Calculated properties

compound	symmetry	method	work function φ [eV]
Hg2Er(11-22)	P6/mmm, No. 191	r2SCAN	3.71